Calculated properties

## tetragonal Au1 Pd1 Y1 (I4mm)
r2SCAN results
density: 10.84 g cm⁻³
crystal binding energy relative to isolated atoms: 4.76 eV per atom
DOS at E$_{F}$: 0.48 per eV per atom

## orthorhombic Bi1 Hg1 I1 Zn1 (Pmma), (001) face
r2SCAN+rVV10 results
surface energy per unit area: 0.18 J m⁻²

## orthorhombic O5 Sc2 Si1 (Pnnm)
r2SCAN results
calculated bandgap energy: 5.14 eV

## monoclinic Be2 S3 Zn1 (Cc)
r2SCAN results
vertical energy gap from the conduction band edge to the next band up: 1.10 eV
smallest energy separation to the next band among states near the valence band maximum: 0.00 eV
m$_{h}$* along the lightest direction: 0.39 mₑ
effective hole mass m$_{h}$* along the direction of largest mass: 1.65 mₑ
depth of the highest opposite-spin valence state below the valence band maximum: 0.00 eV
energy separation to the next band at the valence band maximum: 0.04 eV

## cubic Ni1 Sc1 (Pm$\bar{3}$m)
r2SCAN results
majority-minus-minority spin polarisation of the current: 0.00 %
minimum plasma energy ħω_p over all directions: 6.58 eV
highest Drude plasma frequency along any direction: 6.58 eV
ρλ: 7.2 10⁻¹⁶ Ω m²
resistivity × electron MFP, best axis: 7.2 10⁻¹⁶ Ω m²
highest ρλ among the transport axes: 7.2 10⁻¹⁶ Ω m²

## tetragonal Ga4 Hf1 Ti1 W1 (I$\bar{4}$m2)
r2SCAN results
formation energy per atom: -0.36 eV per atom

## tetragonal F4 Nb1 (I4/mmm)
r2SCAN+rVV10 results
density: 4.29 g cm⁻³
energy above the convex hull of competing phases: 21 meV per atom
crystal binding energy relative to isolated atoms: 5.31 eV per atom
measured: density 4.13 g/cm³ (powder, calculated from measured cell, X-ray diffraction)

## orthorhombic Ag1 Cs1 Hf1 Se3 (Cmcm)
r2SCAN+rVV10 results
shear modulus G: 24 GPa
Young's modulus (Y): 58 GPa